formula	space group	system	functional	result
orthorhombic ZnGa₂P₂S	Pmn2₁, orthorhombic	-	HSE06	computed min. direct gap 2.61 eV
tetragonal CaNi₄Zn₈	I4/mmm, tetragonal	(100) surface, slab: large	r2SCAN	energy of carbon adsorption with the regularized-restored SCAN (r²SCAN) functional 2.81 eV; energy of oxygen adsorption with the regularized-restored SCAN (r²SCAN) functional -1.40 eV; carbon adsorption energy minus oxygen adsorption energy with the r2SCAN meta-GGA functional 4.21 eV
monoclinic Nb₅C₂	C2/c, monoclinic	Heᵢ	r2SCAN	He binding energy (one added atom) -3.00 eV; volume change on inserting one He atom 4.8 Å3; Δμ_tot of the cell upon incorporation of a single He atom 0.00 μ_B
monoclinic V₂O₃	C2/c, monoclinic	-	HSE06	net magnetization 0.00 Bohr magnetons per atom